Computed values

Task: estimate the r²SCAN+rVV10 result for C10H8Er2N4O14S [C2/c].
Answer: nearest-neighbour Er–O distance 2.26 angstrom

Task: estimate the DFT-r2SCAN result for Rb2LiNp3O12 [R-3m].
Answer: ⟨q_Bader⟩(Rb) 0.93 e, ⟨q_Bader⟩(Li) 0.92 e, ⟨q_Bader⟩(Np) 2.97 e and ⟨q_Bader⟩(O) -0.97 e

Q: What does r²SCAN+rVV10 give for C13H15Cl2NO3Ru [P-1]?
A: The CBM effective mass is 9.90 m₀.

Q: What does DFT-r2SCAN give for Hf2ZrSn [Cmcm]?
A: The ⟨q_Bader⟩(Hf) is 0.30 e, the ⟨q_Bader⟩(Zr) is 1.25 e and the ⟨q_Bader⟩(Sn) is -1.85 e.

Task: estimate the DFT-r2SCAN result for Li5BrO6 [C2/m].
Answer: hole effective mass along b 1.8 m₀, hole mass mh at 9 degrees from [101] 2.0 m₀ and hole mass mh at 8 degrees from [10−1] 6.3 m₀

Task: estimate the r²SCAN+rVV10 result for C6H13ClN2 [Cmc21].
Answer: CBM effective mass 1.40 m₀

Task: estimate the DFT-r2SCAN result for Sr2Pt7AlP3 [I-4m2].
Answer: enthalpy of formation -0.97 eV per atom

Task: estimate the r²SCAN shifted to the HSE06 gap + SOC result for Na3Bi2SbS6 [C2/m].
Answer: calculated absorption onset relative to the band gap 0.44 eV, energy at which direct absorption first reaches 10 per micrometre 2.23 eV, direct absorption coefficient at 589 nm 6.6 per μm and photovoltaic efficiency limit of a 0.5 μm film from direct optical transitions 20.2 %